Calculated properties

r²SCAN+rVV10 run on Li2FeI4 (P-42m, #111) finished: elongation of the equilibrium shape = 1.59, flatness of the equilibrium shape = 1, share of the equilibrium shape on its main form of face = 43 %, mean surface energy of the equilibrium shape = 0.20 J/m², formation energy of a 5 nm particle = -0.827 eV per atom, sphericity of the equilibrium shape = 0.89
the study of adsorption in HSE06+D4 (starting from r²SCAN's structures) run on Hf2CN (R-3m), (01-18) surface finished: adsorption energy of H by HSE06+D4 = -0.35 eV
DFT (r2SCAN) run on tricalcium silicate (Ca3SiO5) (I4/mcm, #140) finished: energy of formation = -3.24 eV/atom; vs experiment: Ca3SiO5 (phase not stated): formation enthalpy -688.4 kcal/mol (298 K)
DFT (r2SCAN) run on (11-1) Pd5B2 surface (C2/c, #15) (remark: on (11−1), O next to B, H to Pd) finished: barrier to splitting gaseous H2O in r2SCAN = 0.43 eV, barrier to splitting adsorbed H2O in r2SCAN = 0.94 eV, transition-state energy for splitting H2O in r2SCAN = 0.426 eV